Computed values

[MS0] Li2PbGeSe3S (space group Cm): E_mix (ref. Li₂PbGeSe₄ and Li₂PbGeS₄, both I4̄2m) = -1.560 meV per atom